DFT results

- the reaction C2H5* + O* → C2H4* + OH* on Cu(111): r2SCAN+rVV10//rev-vdW-DF2 (remark: not checked against measurements) reaction energy (each species adsorbed separately) -0.47 eV
- the reaction C2H4* → 2 CH2* on Mo(110): optB88-vdW//rev-vdW-DF2 (remark: not checked against measurements) reaction energy (each species adsorbed separately) -0.05 eV
- Al(CH3)Cl* dissociation to Al(CH3)* + Cl* at the (110) surface of tungsten: optB88-vdW//rev-vdW-DF2 (remark: this method puts whole depositions too far uphill; a bond is so stretched that an adsorbate may be little more than its pieces) reaction energy (each species adsorbed separately) -0.35 eV
- a-Si3N4 slab terminated by NH2 (4.3 nm⁻²) and NH (4.3 nm⁻²), reaction [C6H5S]* + Mo(CO)6 → [C6H5S]Mo(CO)5* + CO at a full inhibitor layer of benzenethiol (bound by PhSH + NH2* → C6H5S* + NH3; 3.4 per nm²), 1.16 nm² cell: ωB97M-V//r2SCAN+rVV10 (remark: not checked against measurements; its edge-sharing tetrahedra may be unusually reactive; one patch of a glass that a learned potential made; the slab has a lower form) reaction energy (from the separated reactants to the adsorbed products) 1.35 eV
- Cu2O(100) surface bearing 5.6 bridging OH groups per nm², representing the native oxide of copper, reaction O-H* + MoCl5 → O-MoCl4* + HCl at a full inhibitor layer of acetylacetone (enol) (bound by Hacac + OH* → C5H7O2* + H2O; 2.8 per nm²), less one molecule per cell,, 1.43 nm² cell: r2SCAN+rVV10 (remark: not checked against measurements) reaction energy (from the separated reactants to the separated products) -1.97 eV
- surface reaction SiI3CH2CHCH2_ads → CH2CHCH2_ads + SiI3_ads on CoSi2(111), Si termination: RPBE//rev-vdW-DF2 (remark: not checked against measurements) reaction energy (each species adsorbed separately) -0.54 eV
- Si0.5Ge0.5(100)-(2×1), with one Cl on each dimer atom, etch step (*Si)GeCl3 → *SiCl + GeCl2(g) (GeCl2 leaving; once the site has reacted with 2 Cl2), at a site where one Ge atom starts bonded to Cl at 2.17, Cl at 2.17, Cl at 2.17, Si at 2.52 Å, 1.22 nm² cell: r2SCAN+rVV10 (remark: not checked against measurements; includes the strain of a crowded layer; one random arrangement of the alloy) reaction energy (to the separated products, at the best site found) -0.21 eV, reaction energy (to the adsorbed products, before desorption) -0.51 eV
- reaction Al(CH3CH(CH2)CH3)2(iPr-amd)* → Al(CH3CH(CH2)CH3)(iPr-amd)* + CH3CH(CH2)CH3* on Al/Ni-terminated NiAl(110), iPr-amd: N,N'-diisopropylacetamidinate: RPBE//rev-vdW-DF2 (remark: this method puts whole depositions too far uphill) reaction energy (each species adsorbed separately) 0.39 eV